DFT results

sphalerite-structure ZnO:(Li,Y) with 16.7 at.% Li and 16.7 at.% Y relative to all cations, σ = 0, single SQS configuration, Zn32Li8Y8O48 by DFT (PBEsol) (remark: not checked against measurements) -> a-axis lattice parameter 4.617 Å
Sr-doped rocksalt Zn0.67Mg0.33O with 4.17% of the cation sites substituted, σ = 0, single SQS configuration, Zn30Mg16Sr2O48 by r2SCAN meta-GGA (remark: not checked against measurements) -> a-axis lattice parameter 4.292 Å
Al2Pt in Fm-3m, No. 225, CaF2-type lattice, compressed hydrostatically to 8 GPa by RPBE -> a-axis length 5.865 Å [observed: Al2Pt (CaF2 type, Fm-3m) at ambient pressure: a = 5.921 Å]
polar orthorhombic (Pca2_1) Hf0.5Zr0.5O2, La on 6.25% of cation sites, Gd on 6.25% of cation sites, compensating O vacancies on 3.12% of O sites, σ = 0, single SQS configuration, Hf14Zr14La2Gd2O62 by r2SCAN+rVV10 (remark: not checked against measurements) -> a-axis lattice parameter 5.280 Å, b-axis lattice parameter 5.100 Å, c-axis lattice parameter 5.154 Å
rock salt-type AlN:In,Gd (16.7% In, 16.7% Gd, relative to all cations), σ = 0, single SQS configuration, Al32In8Gd8N48 by r2SCAN meta-GGA (remark: not checked against measurements) -> a-axis lattice parameter 4.405 Å
polar orthorhombic (Pca21) HfO2 with Mg on 6.25% of the cation sites and Nb on 12.5% of the cation sites, σ = 0, single SQS configuration, Hf26Nb4Mg2O64 by HSE06 hybrid DFT (remark: not checked against measurements) -> a-axis lattice parameter 5.240 Å, b-axis lattice parameter 5.004 Å, c-axis lattice parameter 5.044 Å
rocksalt-structured ZnO with substitutional Al (4.17% of cation sites) and charge-compensating cation vacancies (2.08% of cation sites), σ = 0, single SQS configuration, Zn45Al2O48 by DFT (PBEsol) -> a-axis lattice parameter 4.253 Å
Ruddlesden-Popper Sr5Ti4O13 with 1 Sr replaced by Ca per 2 formula units, unstressed, P1 symmetry, parent RP cell axes ordered a ≤ b by r2SCAN+rVV10 (remark: not checked against measurements) -> cell length a 3.890 Å, unit cell parameter b 3.894 Å, c-axis lattice constant 35.661 Å, Vf.u. 270.10 Å3, average cation–anion–cation bond angle between linked octahedra 174.4 degrees, maximum angular distortion of the unit cell from 90° 0.1 degrees
perovskite-phase SrTiO3 with Ca occupying 4 of the Sr sites and Zr occupying 4 of the Ti sites in 8 formula units, one SQS supercell relaxed to zero stress, P1 symmetry, pseudocubic a ≤ b ≤ c by DFT (PBEsol) (remark: not checked against measurements) -> cell length a 3.938 Å, unit cell parameter b 3.959 Å, c-axis lattice constant 3.964 Å, Vf.u. 61.80 Å3
rs-GaN doped with 18.8 cat.% Mg and compensated by V_N on 6.25% of the N sites, σ = 0, single SQS configuration, Ga39Mg9N45 by DFT (PBEsol) (remark: not checked against measurements) -> a-axis lattice parameter 4.270 Å
anion-site P-doped (2.08%) layered hexagonal AlN, constrained flat, fully relaxed Al48PN47 supercell by DFT-LDA (remark: not checked against measurements) -> a-axis lattice parameter 3.290 Å, c-axis lattice parameter 4.145 Å
calcium and tin co-doped AlN, hexagonal BN-like polymorph with planarity enforced, 16.7% and 16.7% of cation sites respectively, σ = 0, single SQS configuration, Al32Ca8Sn8N48 by DFT-LDA (remark: not checked against measurements) -> a-axis lattice parameter 3.449 Å, c-axis lattice parameter 4.372 Å
(Y + V)-doped rutile TiO2 (16-f.u. cell, Ti sites substituted with 1 Y and 1 V), lowest-energy configuration found, relaxed to zero stress, space group Cm, parent rutile axes with a ≤ b by DFT (PBEsol) (remark: not checked against measurements; the rutile cell can't hold a distortion that may lower it; its symmetry isn't settled) -> cell length a 4.626 Å, unit cell parameter b 4.626 Å, c-axis lattice constant 2.972 Å, Vf.u. 31.79 Å3, maximum angular distortion of the unit cell from 90° 0.9 degrees
CdS in P63mc, No. 186, wurtzite by RPBE -> a-axis length 4.254 Å, c-axis lattice parameter 6.921 Å
Sr-doped rocksalt Zn0.67Mg0.33O with 16.7% of the cation sites substituted, σ = 0, single SQS configuration, Zn24Mg16Sr8O48 by r2SCAN meta-GGA (remark: not checked against measurements) -> a-axis lattice parameter 4.464 Å
calcium and tin co-doped GaN, hexagonal BN-like polymorph with planarity enforced, 8.33% and 8.33% of cation sites respectively, σ = 0, single SQS configuration, Ga40Ca4Sn4N48 by DFT (PBEsol) (remark: not checked against measurements) -> a-axis lattice parameter 3.404 Å, c-axis lattice parameter 4.687 Å